Calculated properties

Q: What does r2SCAN+D4 give for hexagonal MoPTe (P63/mmc, hexagonal)?
A: The density is 6.75 g/cm³ and the energy above competing phases is 59 meV/atom.

Task: estimate the r²SCAN result for NaYNi2P2 (P63/mmc).
Answer: net moment 0.0 μB/atom

Q: What does r²SCAN give for orthorhombic ScZr2TcGe2 (Immm, orthorhombic)?
A: The net moment is 0.0 μB/atom.

Task: estimate the r2SCAN+rVV10 result for tetragonal ZnSb2 (I4122, tetragonal).
Answer: calculated band gap 0.0 eV